First-principles data

Formula  Space group  Case  Theory  Remark  Energy relative to the Pm order [meV/atom]
Pb2SeTe  P2/m  P2/m order  DFT-PBE  -  1.815
MoSeTe  C2/m, No. 12  -  DFT-r2SCAN  doubtful: it includes the strain energy of another functional's geometry  8.453
MgZnO2  Pmm2, No. 25  chemically ordered, P-4m2  DFT-PBEsol  -  -2.066
MgCdZn2O4  Ima2, No. 46  -  DFT-HSE06  doubtful: it includes the strain energy of another functional's geometry  -0.672
HfTaC2  P2/m, No. 10  chemically ordered, P2/m  rev-vdW-DF2  doubtful: it includes the strain energy of another functional's geometry  -2.625
Mg4SSe3  Cm, No. 8  ordered Cm structure with 42% unlike-atom pairs  DFT-r2SCAN  doubtful: it includes the strain energy of another functional's geometry  0.931
GaAl3N4  P1, No. 1  ordered Cm structure with 42% unlike-atom pairs  DFT (LDA)  doubtful: it includes the strain energy of another functional's geometry  0.681
AlInGa2P3As  Imm2, No. 44  -  GFN1-xTB (tight binding)  -  0.765
GaAlN2  P2/m, No. 10  -  DFT-PBEsol  -  2.818
Cd2SSe  Pmc21, No. 26  ordered Pmc21 structure with 67% unlike-atom pairs  DFT-PBE  -  -0.963
SnGe3Se4  Cc  -  r2SCAN+rVV10  doubtful: it includes the strain energy of another functional's geometry  -3.595
W3Mo5N8  Pmm2, No. 25  ordered Pmm2 structure with 44% unlike-atom pairs  AM05  doubtful: it includes the strain energy of another functional's geometry  0.254
TaNbO5  P1, No. 1  ordered P1 structure with 67% unlike-atom pairs  DFT-PBE  doubtful: the cells may differ in a second way, such as a distortion that only some of them made, so their differences needn't come from the stated change  -9.329
BiSb3Te6  R-3m, No. 166  -  PBE+D3  doubtful: it includes the strain energy of another functional's geometry  0.111
Ge4Se3S  P-1  -  DFT-r2SCAN  doubtful: it includes the strain energy of another functional's geometry  -0.692
TaNbC  P2/m, No. 10  -  DFT-r2SCAN  doubtful: it includes the strain energy of another functional's geometry  0.831
ScInGaAlN4  P1, No. 1  ordered P1 structure with 67% unlike-atom pairs  DFT-PBE  -  -3.897
Bi3SbTe6  R-3m  -  PBE+D3(BJ)  -  -0.037
InAlAsSb  Ima2, No. 46  chemically ordered, Ima2  PBE+D3(BJ)  doubtful: it includes the strain energy of another functional's geometry  -4.040
W2NbCN2  Cm, No. 8  ordered Cm structure with 56% unlike-atom pairs  PET-OMat-S (machine-learned potential)  -  -3.879
SnGe3C4  C2/m, No. 12  -  DFT-PBE  -  -10.03
MgZn3O4  Cc, No. 9  -  SevenNet-0+D3(BJ) (machine-learned potential)  -  0.125
Ga3AlSb4  Cm  Cm order with 46% unlike pairs  AM05  doubtful: it includes the strain energy of another functional's geometry  0.190
Ge2SSe  P1  -  PET-OMat-S (machine-learned potential)  doubtful: it includes the strain energy of another functional's geometry  -0.211